{"formula": "gaseous Co(acac)2", "case": "name: bis(acetylacetonato)cobalt", "xc": "G0W0@ωB97X-D3(BJ)//ωB97X-D3(BJ)", "remark": "not checked against measurements", "ionization energy of occupied level 37, counted from the highest, degenerate levels grouped [eV]": 17.9, "ionization energy of occupied level 38, counted from the highest, degenerate levels grouped [eV]": 19.2, "ionization energy of occupied level 39, counted from the highest, degenerate levels grouped [eV]": 22.5, "ionization energy of occupied level 40, counted from the highest, degenerate levels grouped [eV]": 23.9, "ionization energy of occupied level 41, counted from the highest, degenerate levels grouped [eV]": 24.6, "ionization energy of occupied level 42, counted from the highest, degenerate levels grouped [eV]": 31.4}